Calculated properties

According to DFT (r2SCAN), a vacancy on the O site at an a+c threading mixed dislocation (TMD) in OZn (#186) (Burgers vector 1/3⟨11-23⟩, line along [0001], glide plane (1-100), lowest core structure found, one defect per 10.4 Å of line) (remark: not checked against measurements) has a transition level above the bulk valence band (+2/0, in the bulk) of 0.70 eV.

At the DFT (r2SCAN) level, the Sb vacancy at the Sb core of the 30° Shockley partial in AlSb (F-43m) (Burgers vector 1/6⟨112⟩, line along ⟨110⟩, glide plane (111), core structure: glide set, with its core atoms paired along the line, one defect per 17.5 Å of line) (remark: not checked against measurements; includes the potential of a charged line, which depends on the cell) shows a transition level above the bulk valence band (+1/-1, at the core) of 0.18 eV.

According to DFT (r2SCAN), Si-site Cr at a full 60° dislocation in Si (#227) (Burgers vector 1/2⟨110⟩, line along ⟨110⟩, glide plane (111), core structure: glide set, with a 5/7 ring and its core atoms paired along the line, one defect per 15.4 Å of line) (remark: not checked against measurements) has a transition level above the bulk valence band (0/-1, in the bulk) of 0.77 eV.

At the DFT (r2SCAN) level, Mo on Si's site at the C core of the basal 30° Shockley partial in SiC (P63mc) (4H polytype, Burgers vector 1/3⟨1-100⟩, line along ⟨11-20⟩, glide plane (0001), core structure: glide set, with its core atoms paired along the line, one defect per 12.3 Å of line) (remark: not checked against measurements) shows a transition level above the bulk valence band (+1/0, at the core) of 0.81 eV, a transition level above the bulk valence band (0/-1, at the core) of 1.51 eV, a transition level above the bulk valence band (+2/+1, in the bulk) of 0.33 eV and a transition level above the bulk valence band (+1/0, in the bulk) of 0.88 eV.

According to DFT (r2SCAN), P on N's site at the threading mixed (a+c) dislocation in AlN (P63mc) (Burgers vector 1/3⟨11-23⟩, line along [0001], glide plane (1-100), lowest core structure found, one defect per 10.0 Å of line) (remark: not checked against measurements) has a transition level above the bulk valence band (+2/0, at the core) of 1.96 eV, a transition level above the bulk valence band (0/-1, at the core) of 2.61 eV, a transition level above the bulk valence band (-1/-2, at the core) of 2.91 eV and a transition level above the bulk valence band (+1/0, in the bulk) of 0.46 eV.

At the HSE06 on r²SCAN geometries level, substitutional Cu on the In site at the P-core 30° Shockley partial in InP (#216) (Burgers vector 1/6⟨112⟩, line along ⟨110⟩, glide plane (111), core structure: glide set, with its core atoms paired along the line, one defect per 16.7 Å of line) (remark: not checked against measurements; includes the potential of a charged line, which depends on the cell) shows a transition level above the bulk valence band (-1/-2, at the core) of 0.87 eV.

According to HSE06 on r²SCAN geometries, substitutional Cd on the B site at the As-core 30° Shockley partial in AsB (#216) (Burgers vector 1/6⟨112⟩, line along ⟨110⟩, glide plane (111), core structure: glide set, with its core atoms paired along the line, one defect per 13.5 Å of line) (remark: not checked against measurements; includes the potential of a charged line, which depends on the cell) has a transition level above the bulk valence band (0/-1, at the core) of 0.28 eV.

According to DFT (r2SCAN), Mn_Al substitutional defect in the Al core of a 60° full dislocation in AlAs (#216) (Burgers vector 1/2⟨110⟩, line along ⟨110⟩, glide plane (111), core structure: glide set, with a 5/7 ring and a single period, one defect per 16.1 Å of line) (remark: not checked against measurements) has a transition level above the bulk valence band (+1/0, in the bulk) of 0.06 eV and a transition level above the bulk valence band (0/-1, in the bulk) of 0.38 eV.

At the DFT (r2SCAN) level, Sb_As substitutional defect at a 90° Shockley partial with As core in AsGa (#216) (Burgers vector 1/6⟨112⟩, line along ⟨110⟩, glide plane (111), core structure: glide set, with the double-period reconstruction, one defect per 16.0 Å of line) (remark: not checked against measurements) shows a transition level above the bulk valence band (0/-2, at the core) of 0.68 eV and a transition level above the bulk valence band (-2/-3, at the core) of 0.72 eV.

According to HSE06 on r²SCAN geometries, substitutional Cu on the Zn site at the S-core 30° Shockley partial in SZn (#216) (Burgers vector 1/6⟨112⟩, line along ⟨110⟩, glide plane (111), core structure: glide set, unreconstructed, one defect per 15.2 Å of line) (remark: not checked against measurements; includes the potential of a charged line, which depends on the cell) has a transition level above the bulk valence band (+1/-1, at the core) of 1.84 eV.